Computed values

r2SCAN predicts that MnGaSn [I4/mmm] has a volume of 18.9 Å³ per atom.
r2SCAN predicts that Nd5Te6 [C2/m] has a volume of 34.5 Å³ per atom.